Computed values

Formula, Space group, System, Theory, Theoretical largest Eg near the Fermi energy [eV], Theoretical energy of the lowest unoccupied state relative to the highest occupied state [eV]
Ga₅NPAs₃, "Imm2, No. 44", "nitrogen-site carbon (CN), 1 in 5", HSE06, 0.851, 0.000